{"compound": "a-SiO₂ (4.1 OH/nm²)", "system": "reaction O-H* + Al(iBu)3 → O-Al(iBu)2* + isobutane (Al(iBu)3 = triisobutylaluminium) at a full inhibitor layer of (dimethylamino)trimethylsilane (bound by SiMe3(NMe2) + H* → SiC3H9* + C2H7N; 2.8 per nm²), less one molecule per cell,, surface cell area 1.45 nm²", "method": "r²SCAN+rVV10", "remark": "one patch of a glass that a learned potential made; the slab has a lower form", "reacting H-C distance at the transition state [Å]": 1.64, "reacting Al-O distance at the transition state [Å]": 1.97, "reacting O-H distance at the transition state [Å]": 1.10, "reacting Al-C distance at the transition state [Å]": 2.11}
{"compound": "W(110), with half a layer of O in threefold hollows (2×1)", "system": "reaction Ru(EtCp)2 → C14H17Ru* + H* (by C-H scission, on the surface's metal atoms; Ru(EtCp)2 = bis(ethylcyclopentadienyl)ruthenium) at a full inhibitor layer of (dimethylamino)trimethylsilane (bound by SiMe3(NMe2) → SiC3H9* + C2H6N*; 1.2 per nm²), less one molecule per cell,, 1.70 nm² cell, gas at 10 Pa", "method": "transition-state theory on rev-vdW-DF2//r²SCAN+rVV10", "remark": "not checked against measurements; with estimated vibrations", "Arrhenius activation energy of the reaction from the adsorbed state (250 °C) [eV]": 0.66, "log10 of the rate constant of the reaction from the adsorbed state in s⁻¹ (250 °C)": 7.1, "log10 of the reverse rate constant in s⁻¹ (250 °C)": 7.5, "log10 of the reaction probability per collision (250 °C)": -2.5}
{"compound": "pristine Cu(111)", "system": "tricarbonyl(1,3-cyclohexadiene)ruthenium adsorbed on a full inhibitor layer of aniline (bound by aniline → C6H6N* + ½ H2; 5.4 per nm²), less one molecule per cell,, at a gas pressure of 10 Pa, in a 1.48 nm² simulation cell", "method": "transition-state theory on r²SCAN+rVV10", "remark": "not checked against measurements; with estimated vibrations", "log10 of the equilibrium fractional coverage by the intact molecule, ignoring reactions (250 °C)": -10.1}
{"compound": "hydroxylated rutile SnO₂ (110) slab with 4.7 terminal OH/nm² and 4.7 bridging OH/nm²", "system": "reaction O-H* + MoO2Cl2 → O-MoO2Cl* + HCl at a full inhibitor layer of (dimethylamino)trimethylsilane (bound by SiMe3(NMe2) + H* → SiC3H9* + C2H7N; 2.3 per nm²), less one molecule per cell,, at a gas pressure of 10 Pa, in a 1.29 nm² simulation cell", "method": "transition-state theory on r²SCAN+rVV10", "remark": "not checked against measurements; sensitive to the slab's thickness; with estimated vibrations", "Arrhenius activation energy of the reaction from the adsorbed state (400 °C) [eV]": 0.68, "log10 of the prefactor of the reaction from the adsorbed state in s⁻¹ (400 °C)": 13.2, "log10 of the rate constant of the reaction from the adsorbed state in s⁻¹ (400 °C)": 8.1, "log10 of the reverse rate constant in s⁻¹ (400 °C)": 10.2, "Arrhenius activation energy of desorption of the gaseous product (400 °C) [eV]": 0.29, "log10 of the prefactor of desorption of the gaseous product in s⁻¹ (400 °C)": 15.2}
{"compound": "a-HfO₂ (6.7 OH/nm²)", "system": "reaction O-H* + InCp → O-In* + CpH (InCp = (cyclopentadienyl)indium) at a full inhibitor layer of (dimethylamino)trimethylsilane (bound by SiMe3(NMe2) + H* → SiC3H9* + C2H7N; 2.5 per nm²), less one molecule per cell,, at a gas pressure of 10 Pa, in a 1.19 nm² simulation cell", "method": "transition-state theory on optB88-vdW//r²SCAN+rVV10", "remark": "not checked against measurements; one patch of a glass that a learned potential made; with estimated vibrations", "Arrhenius activation energy of the reaction from the adsorbed state (250 °C) [eV]": 0.60, "log10 of the rate constant of the reaction from the adsorbed state in s⁻¹ (250 °C)": 6.8, "log10 of the reverse rate constant in s⁻¹ (250 °C)": 7.5, "Arrhenius activation energy of desorption of the gaseous product (250 °C) [eV]": 0.45, "log10 of the rate constant of desorption of the gaseous product in s⁻¹ (250 °C)": 11.6, "log10 of the reaction probability per collision (250 °C)": -2.0}
{"compound": "clean TiN(100) surface", "system": "bis(ethylcyclopentadienyl)ruthenium adsorbed on a full inhibitor layer of pentanenitrile (bound by BuCN → C5H8N* + ½ H2; 2.8 per nm²), at a gas pressure of 10 Pa, in a 1.78 nm² simulation cell", "method": "transition-state theory on rev-vdW-DF2//r²SCAN+rVV10", "remark": "not checked against measurements; with estimated vibrations", "log10 of the equilibrium fractional coverage by the intact molecule, ignoring reactions (250 °C)": -7.8}
{"compound": "H-passivated Si(100)-2×1 with each dimer atom bonded to one H", "system": "MoO2Cl2 adsorbed, at a gas pressure of 10 Pa, in a 1.18 nm² simulation cell", "method": "transition-state theory on r²SCAN+rVV10", "remark": "not checked against measurements; a lower, reacted state exists", "log10 of the equilibrium fractional coverage by the intact molecule, ignoring reactions (250 °C)": -9.2}
{"compound": "amorphous MoO₃ with 4.1 OH/nm² (model of the native oxide on Mo)", "system": "reaction [C2H5O]* + HfCl4 → Cl* + [C2H5O]HfCl3 at a full inhibitor layer of ethanol (bound by EtOH + OH* → C2H5O* + H2O; 3.4 per nm²), surface cell area 1.46 nm²", "method": "optB88-vdW//r²SCAN+rVV10", "remark": "not checked against measurements; one patch of a glass that a learned potential made", "reaction energy (from the separated reactants to the adsorbed products) [eV]": -1.01, "reaction energy (from the separated reactants to the separated products) [eV]": 0.13}
{"compound": "pristine Mo(110)", "system": "reaction Mo(CO)6 → Mo(CO)5* + CO* at a full inhibitor layer of bis(dimethylamino)dimethylsilane (bound by SiMe2(NMe2)2 → SiC6H17N2* + ½ H2; 2.0 per nm²), at a gas pressure of 10 Pa, in a 1.54 nm² simulation cell", "method": "transition-state theory on optB88-vdW//r²SCAN+rVV10", "remark": "not checked against measurements; from a constrained structure, not a true saddle; the inhibitors move aside, over an unknown barrier; the top may be a constrained point on the way into the layer; with estimated vibrations", "log10 of the net rate per site in s⁻¹, ignoring competing reactions (150 °C)": -4.8, "log10 of the net rate per site in s⁻¹, ignoring competing reactions (250 °C)": -4.5, "log10 of the net rate per site in s⁻¹, ignoring competing reactions (350 °C)": -4.3}
{"compound": "hydroxylated (0001) surface of wurtzite ZnO with 5.6 bridging OH groups per nm²", "system": "reaction O-[C3H9Si]* + MoCl5 → O-MoCl4* + [C3H9Si]Cl at a full inhibitor layer of (dimethylamino)trimethylsilane (bound by SiMe3(NMe2) + H* → SiC3H9* + C2H7N; 2.8 per nm²), surface cell area 1.44 nm²", "method": "rev-vdW-DF2//r²SCAN+rVV10", "remark": "not checked against measurements; a surface atom is drawn up, over an unknown barrier; may be too low, as electrons probably enter the slab's coarsely sampled conduction band; other bonds change too; the polar slab has an unscreened field", "reaction energy (from the separated reactants to the adsorbed products) [eV]": -1.88, "reaction energy (from the separated reactants to the separated products) [eV]": -1.87}
{"compound": "pristine Ru(0001)", "system": "bis(hexafluoroacetylacetonato)copper adsorbed on a full inhibitor layer of aniline (bound by aniline → C6H6N* + ½ H2; 1.9 per nm²), less one molecule per cell,, surface cell area 1.57 nm²", "method": "r²SCAN+rVV10", "shortest distance from the molecule's C to the surface's Ru [Å]": 2.14, "shortest distance from the molecule's O to the surface's Ru [Å]": 2.02, "shortest distance from the molecule's Cu to an inhibitor's N [Å]": 1.90, "height of the precursor's Cu above the undisturbed layer's top heavy atom [Å]": 0.4, "net Bader charge of the adsorbed molecule [e]": -1.45}
{"compound": "pristine Co(0001)", "system": "tetraisopropoxohafnium adsorbed, at a gas pressure of 10 Pa, in a 1.47 nm² simulation cell", "method": "transition-state theory on r²SCAN+rVV10", "log10 of the equilibrium fractional coverage by the intact molecule, ignoring reactions (250 °C)": 0.0}
{"compound": "Si₀.₅Ge₀.₅(100) surface with each dimer's Si bearing OH and its Ge bearing H, on alternate sides of the dimer row", "system": "reaction O-H* + Hf(NMe2)4 → O-Hf(NMe2)3* + HNMe2 (Hf(NMe2)4 = tetrakis(dimethylamido)hafnium), surface cell area 1.22 nm²", "method": "rev-vdW-DF2//r²SCAN+rVV10", "remark": "not checked against measurements; one random arrangement of the alloy", "reaction energy (from the separated reactants to the adsorbed products) [eV]": -2.08, "reaction energy (from the separated reactants to the separated products) [eV]": -1.40, "desorption energy of the gaseous product [eV]": 0.69}
{"compound": "F/NH-terminated amorphous Si₃N₄ (4.3 F nm⁻², 4.3 NH nm⁻²)", "system": "reaction Ru(dmbd)(CO)3 → Ru(dmbd)(CO)2* + CO (Ru(dmbd)(CO)3 = tricarbonyl(2,3-dimethylbutadiene)ruthenium), at a gas pressure of 10 Pa, in a 1.16 nm² simulation cell", "method": "transition-state theory on ωB97M-V//r²SCAN+rVV10", "remark": "r2SCAN+rVV10 missed its lab check on sticking probabilities; a higher saddle may lie on the way; an unconfirmed saddle; an upper limit; its edge-sharing tetrahedra may be unusually reactive; one patch of a glass that a learned potential made; the slab has a lower form", "Arrhenius activation energy of the reaction from the adsorbed state (250 °C) [eV]": 1.54, "log10 of the rate constant of the reaction from the adsorbed state in s⁻¹ (250 °C)": -1.4, "log10 of the reaction probability per collision (250 °C)": -11.9}
{"compound": "a-Al₂O₃ (7.2 OH/nm²)", "system": "reaction O-[C5H10F3Si]* + MoO2Cl2 → O-MoO2Cl* + [C5H10F3Si]Cl at a full inhibitor layer of (dimethylamino)dimethyl(3,3,3-trifluoropropyl)silane (bound by SiMe2(C2H4CF3)(NMe2) + H* → SiC5H10F3* + C2H7N; 1.8 per nm²), less one molecule per cell,, surface cell area 1.11 nm²", "method": "HSE06-D3(BJ)//r²SCAN+rVV10", "remark": "not checked against measurements; one patch of a glass that a learned potential made; the slab has a lower form", "transition-state energy (relative to the separated reactants) [eV]": 0.02, "activation barrier (from the adsorbed state) [eV]": 1.63, "reaction energy (from the separated reactants to the adsorbed products) [eV]": -1.19, "reaction energy (from the separated reactants to the separated products) [eV]": -0.51}
{"compound": "hydroxylated monoclinic ZrO2(-111), with 4.5 bridging OH per nm², carrying the product of O-H* + MoCp2H2 → O-MoH2(C5H5)* + CpH", "system": "H2 adsorbed, surface cell area 1.33 nm²", "method": "rev-vdW-DF2//r²SCAN+rVV10", "remark": "not checked against measurements", "molecular adsorption energy (negative if bound) [eV]": -0.12}
{"compound": "hydroxylated h-La₂O₃(0001) with 10.0 OH nm⁻²", "system": "reaction HfCl4 → HfCl3* + Cl* at a full inhibitor layer of aniline (bound by aniline + OH* → C6H6N* + H2O; 3.3 per nm²), less one molecule per cell,, at a gas pressure of 10 Pa, in a 1.20 nm² simulation cell", "method": "transition-state theory on rev-vdW-DF2//r²SCAN+rVV10", "remark": "not checked against measurements; from a constrained structure, not a true saddle; other bonds change too; the inhibitors move aside, over an unknown barrier; the slab has a lower form; the surface has many forms, and lower ones may exist; with estimated vibrations", "log10 of the net rate per site in s⁻¹, ignoring competing reactions (150 °C)": 4.1, "log10 of the net rate per site in s⁻¹, ignoring competing reactions (250 °C)": 3.3, "log10 of the net rate per site in s⁻¹, ignoring competing reactions (350 °C)": 0.6}
{"compound": "clean TiC(100) surface", "system": "reaction HfCp(NMe2)3 → Hf(C5H5)(NMe2)2* + NMe2* (HfCp(NMe2)3 = (cyclopentadienyl)tris(dimethylamido)hafnium), surface cell area 1.21 nm²", "method": "r²SCAN+rVV10", "remark": "crowded by its periodic images; the saddle covers only part of the step; the saddle may be that of another motion", "Hf-N distance at the transition state (a bond that the reaction breaks) [Å]": 3.84, "lower bound on the transition state's imaginary frequency [cm-1]": 288, "zero-point correction to the transition-state energy (relative to the separated reactants) [eV]": 0.11}
{"compound": "native oxide of tungsten, modeled as amorphous WO₃ with 4.1 OH per nm²", "system": "reaction [C2H5O]* + MoCl5 → Cl* + [C2H5O]MoCl4 at a full inhibitor layer of ethanol (bound by EtOH + OH* → C2H5O* + H2O; 3.4 per nm²), less one molecule per cell,, surface cell area 1.46 nm²", "method": "HSE06-D3(BJ)//r²SCAN+rVV10", "remark": "not checked against measurements; one patch of a glass that a learned potential made", "reaction energy (from the separated reactants to the adsorbed products) [eV]": -0.69, "reaction energy (from the separated reactants to the separated products) [eV]": 0.26}
{"compound": "θ-TaN(0001) (full NH layer at the lattice positions of the next N)", "system": "reaction N-H* + SiMe3(NMe2) → N-SiMe3* + HNMe2 (SiMe3(NMe2) = (dimethylamino)trimethylsilane), surface cell area 0.89 nm²", "method": "optB88-vdW//r²SCAN+rVV10", "remark": "r2SCAN+rVV10 missed its lab check on barriers; a structure isn't fully relaxed; its electronic state is in doubt", "activation barrier (from the adsorbed state) [eV]": 2.88, "transition-state energy (relative to the separated reactants) [eV]": 2.11}